DFT results

## freestanding HfO2 membrane with (101) faces and 8 cation layers, derived from the tetragonal P42/nmc polymorph, indices w.r.t. 3.6×3.6×5.2 Å cell, O swapped for 2 F on both sides, 4× per side per 45 Å²
r²SCAN+rVV10 results
remark: not checked against measurements; it may have no barrier to the lower form; only metastable
mean bond length of F bound to 3 cations (inside the film): 2.18 Å
mean Bader charge of F bound to 3 cations (inside the film): -0.78 e

## freestanding ZrO2 membrane with (001) faces and 6 cation layers, derived from the tetragonal P42/nmc polymorph, HF adsorbed on both surfaces at 2 per 26 Å² each, indexed to lattice parameters 3.6, 3.6 and 5.2 Å
r²SCAN+rVV10 results
remark: not checked against measurements; it may have no barrier to the lower form; only metastable
mean bond length of F bound to 3 cations (inside the film): 2.28 Å
mean Bader charge of F bound to 3 cations (inside the film): -0.82 e